DFT results

tetragonal HfGeZr2O8 [P-42m] | PBE | excess enthalpy over a mechanical mixture of Pban HfZrO4 and Pban GeZrO4: -37.06 meV atom⁻¹